Pb3Zr2TiO9 (Amm2); LAK (remark: doubtful: it includes the strain energy of another functional's geometry); E<sub>form</sub> -2.76 eV atom⁻¹
La2NiZn10 (I4/mmm); PBE; E<sub>form</sub> -0.26 eV atom⁻¹
Al<sub>2</sub>BiLaO<sub>6</sub> (P-3m1, #164); MACE-MPA-0 (machine-learned potential); E<sub>form</sub> -2.66 eV atom⁻¹
Zn6SSe5 (Cm); PBE; E<sub>form</sub> -0.72 eV atom⁻¹
Mo<sub>3</sub>NbSe<sub>4</sub>Te<sub>4</sub> (P3m1, #156); RPBE (remark: doubtful: it includes the strain energy of another functional's geometry); E<sub>form</sub> -0.37 eV atom⁻¹
O<sub>6</sub>PbSnSr<sub>2</sub> (Fm-3m, #225); MACE-MPA-0+D3(BJ) (machine-learned potential); E<sub>form</sub> -2.16 eV atom⁻¹
LuNbN2F2 (P-4m2); PBE; E<sub>form</sub> -2.22 eV atom⁻¹
sphalerite (SZn); PBEsol; E<sub>form</sub> -0.83 eV atom⁻¹; vs observed: formation enthalpy -202.9 kJ/mol (sphalerite, 298 K)
Li<sub>5</sub>NaSb<sub>2</sub> (P3m1, #156); AM05 (remark: doubtful: it includes the strain energy of another functional's geometry); E<sub>form</sub> -0.56 eV atom⁻¹
CsH<sub>2</sub>Tl (R-3m, #166); PBEsol; E<sub>form</sub> 0.14 eV atom⁻¹
CdSeTeZn (R3m, #160); LDA; E<sub>form</sub> -0.49 eV atom⁻¹
InB2As2P (P3m1); PET-OMat-S (machine-learned potential); E<sub>form</sub> 0.03 eV atom⁻¹
O<sub>8</sub>SiSn<sub>3</sub> (C2, #5); SevenNet-l3i5 (machine-learned potential); E<sub>form</sub> -1.75 eV atom⁻¹
S<sub>2</sub>Se<sub>2</sub>TaW (P-3m1, #164); PBE+D3(BJ); E<sub>form</sub> -0.85 eV atom⁻¹
Fe<sub>2</sub>LuSi<sub>3</sub> (I4/mmm, #139); PBE; E<sub>form</sub> -0.48 eV atom⁻¹
C<sub>3</sub>Ta<sub>2</sub>Ti (P-3m1, #164); PET-OMat-S (machine-learned potential); E<sub>form</sub> -0.76 eV atom⁻¹